We ran r2SCAN+rVV10 on La2Th2Pu [R-3m] and found that its max. atomic moment is 5.87 Bohr magnetons, its magnetic polarization J is 0.48 T, its spin polarization ratio at the Fermi energy (absolute value) is 27 % and its energy by which FM order is favored over the best competing order is 47.1 meV per magnetic atom.

When BaIrO4 [Pm] is calculated with DFT (r2SCAN), the max. atomic moment is 0.92 Bohr magnetons, the magnetic polarization J is 0.00 T and the energy by which FM order is favored over the best competing order is -111 meV per magnetic atom.